amorphous indium gallium zinc oxide with an atomic ratio of In:Ga:Zn = 1:4:1, metal atom (of those within 4 Å) whose 1s level changes most at an O vacancy (charge +2) by LAK ΔSCF on r²SCAN geometries (remark: not checked against measurements; a learned potential made the glass; most sites include a lasting rearrangement of the glass) → intersite spread in the chemical shift of the Ga 2p photoelectron binding energy (1σ, restricted to the 21 sites where that atom is Ga) 0.42 eV, intersite spread in the chemical shift of the Zn 2p photoelectron binding energy (1σ, restricted to the 8 sites where that atom is Zn) 0.38 eV
clean C54-TiSi2(001), Si atom (bonded to 2 F, and to 2 Si of the surface) of intact adsorbed SiF2, 0.64 nm⁻² coverage by r²SCAN on r²SCAN+rVV10 geometries (remark: the thin slab distorts; the surface is metastable, as it has a lower form; a bond of the surface opens) → atoms-in-molecules (AIM) charge on Si in the ground state 1.00 e, QTAIM charge of Si in the presence of the core hole, including the hole's charge 0.32 e, screening electrons gained by the adsorbate with the core hole (Bader count, which overstates charge transfer) 1.53
pristine ruthenium (0001) surface, one impact of a neutral 25 eV Kr atom, normal incidence, impact line 0.77 Å from a top Ru atom and 1.30 Å from another Ru atom 2.0 Å below the top, slab at 0 K by r²SCAN molecular dynamics (remark: one trajectory, not a mean) → reflected Kr kinetic energy 4.98 eV, Kr energy retention on reflection 19.9 %, θ_f (scattered Kr, from normal) 24 deg, angle between the incoming and outgoing velocity vectors of the reflected krypton 156 deg
θ-Al2O3 (C2/m), vacancy of Al, on the Al site with 4 O neighbours at a mean 1.77 Å, net spin 3 μB at charge 0 and 2 μB at charge -1 by HSE06 hybrid DFT (remark: the spin is unsure; from an extrapolated curve; such values missed their lab check) → Franck–Condon shift d_FC in charge state 0, from the geometry of charge state -1 1.22 eV, HR factor, q = 0, starting at the q = -1 geometry 19
reaction Rh(MeCp)(chd)* + O* → Rh(chd)* + cyclo[C(CH3)(O)CHCHCHCH]* on Rh(211) precovered with 7.9 O per nm², 1.78 nm² cell, chd: 1,3-cyclohexadiene by RPBE//rev-vdW-DF2 (remark: the layer rearranges into a higher form than its reference, and a lower one may exist; an adsorbate's ring lies on the surface, and has nearly left its metal; the barrier may be too high, as the path starts above the reactants' lowest state; the barrier may be too low, as DFT didn't follow the whole path; DFT didn't follow the whole path) → E_act vs. separately adsorbed reactants 2.26 eV
gaseous PdCl, name: palladium monochloride by G0W0@ωB97X-D3(BJ)//ωB97X-D3(BJ) (remark: not checked against measurements) → negative of the energy of occupied level 7 relative to vacuum, counted from the highest, degenerate levels grouped 12.1 eV, negative of the energy of occupied level 8 relative to vacuum, counted from the highest, degenerate levels grouped 13.2 eV, negative of the energy of occupied level 9 relative to vacuum, counted from the highest, degenerate levels grouped 23.2 eV
ditantalum silicide (Ta2Si) (I4/mcm, #140), free-standing [110] NW (diameter 0.65 nm), modeled as a periodic Ta12Si6 cell of 18 atoms by PBEsol on rescaled r²SCAN geometries → density of states at the Fermi level 0.441 states/(eV atom)
amorphous InGaZnO4 bearing 6.9 OH groups per square nanometer, C atom (bonded to 2 H and 2 C) of intact adsorbed (3-dimethylaminopropyl)dimethylindium, 0.86 nm⁻² coverage by PBEsol ΔSCF on r²SCAN+rVV10 geometries (remark: not checked against measurements; one small patch, and a learned potential made the glass; the surface is metastable, as it has a lower form; partly dissociated, with a bond stretched by over 18%; a bond of the surface opens) → core-level C 1s binding-energy shift (relative to C bonded to 2 H and 2 C in gaseous InMe2(dmp)) -0.89 eV